1. Zn2SnO4 (P4122) with Ge on 12.5% of the Sn sites (1.5×10²¹ cm⁻³), periodic array of neutral dopants, at the undoped r2SCAN lattice, no spin-orbit coupling: r2SCAN meta-GGA (remark: not checked against measurements) zone-folding-corrected conduction-band group velocity relative to the undoped band's, at the Fermi level that one electron per dopant would give 1, unfolded conduction band (CB) weight at the Fermi level for an electron density equal to the dopant density 99 %, Ge contribution to the conduction band at the energy reached by filling it with one electron per dopant 2.0 %, contribution of the replaced host atom to the conduction band before doping, at the Fermi level for one electron per dopant 2.7 %
2. MgZnO₂:Si (space group Pmc2₁) with Si substituting 12.5% of Mg, [Si_Mg] = 2.6×10²¹ cm⁻³, ordered alloy, periodically repeated neutral dopants, lattice constants fixed at the undoped r2SCAN values, no SOC: r2SCAN meta-GGA (remark: not checked against measurements) zone-folding-corrected Fermi velocity ratio vF(doped)/vF(undoped band) 0.87, Bloch spectral weight of the unfolded band at the Fermi level EF 86 %, Si band character at EF 1.4 %, host band weight on the substitution site before doping (at the Fermi surface) 0.9 %
3. Ca-doped InP (F-43m, 3.1×10²⁰ cm⁻³, 1.56% of In sites substituted), ordered neutral dopants, r2SCAN+rVV10 lattice parameters of the pristine host, spin-orbit coupling neglected: LAK on r²SCAN geometries (remark: not checked against measurements) zone-folding-corrected Fermi velocity ratio vF(doped)/vF(undoped band) 0.84, Bloch spectral weight of the unfolded band at the Fermi level EF 87 %, Ca band character at EF 1.7 %, host band weight on the substitution site before doping (at the Fermi surface) 0.4 %
4. 3C-SiC (F-43m) containing 1.5×10²¹ cm⁻³ of substitutional S_C (3.12% of the C sublattice), periodic dopants in charge state q = 0, undoped lattice parameters from r2SCAN, w/o SOC: HSE06 on r²SCAN geometries (remark: not checked against measurements; the mass is rough, as the band is strongly mixed) zone-folding-corrected Fermi velocity ratio vF(doped)/vF(undoped band) 1.04